According to r2SCAN, GdScO3 (space group Pnma) has a net magnetic moment μ of 1.40 μB/atom.
At the r2SCAN level, Cd2PbS2Se (space group P1) shows an atomic volume of 24.0 Å³/atom.
At the r2SCAN level, Y6WO12 (space group R-3) (-1.5% biaxial strain in the (11-20) plane) shows an ε_s of 21.5.
At the PBEsol level, K3Na3H4F2 (space group Cm) shows an atomic volume of 17.2 Å³/atom.